crystal & symmetry & functional & remark & result \\
\hline
SrNi$_{3}$Ge$_{2}$ & P6$_{3}$/mmc & PBEsol & not checked against measurements & squared Drude plasma energy (along a) 33.4 eV²; squared Drude plasma energy (along c) 1.80 eV² \\
B20 rhodium silicide & P2$_{1}$3 & r2SCAN & not checked against measurements & squared Drude plasma energy 2.04 eV² \\
Al3Ir & P63/mmc & r2SCAN & not checked against measurements; the lattice has imaginary phonons at 295 K in one or more functionals & squared Drude plasma energy (along a) 11.2 eV²; squared Drude plasma energy (along c) 12.9 eV² \\
antifluorite Rh$_{2}$As & - & r2SCAN & not checked against measurements & squared Drude plasma energy 39.8 eV² \\
hcp magnesium & P6$_{3}$/mmc & r2SCAN & not checked against measurements & squared Drude plasma energy (along a) 51.6 eV²; squared Drude plasma energy (along c) 60.6 eV² \\
CsCl-type LiAg & Pm-3m & r2SCAN & not checked against measurements & squared Drude plasma energy 59.8 eV² \\
ordered Mg$_{0.5}$Zn$_{0.5}$Ag & Fm$\bar{3}$m & PBEsol & not checked against measurements & squared Drude plasma energy 77.7 eV² \\
gamma-titanium aluminide & P4/mmm & PBEsol & not checked against measurements & squared Drude plasma energy (along a) 26.0 eV²; squared Drude plasma energy (along c) 21.1 eV² \\